DFT-PBEsol gives Hg₃BeS₂Se₂ (No. 160) (remark: without LO-TO splitting) a highest optical phonon frequency at Γ of 588 1/cm.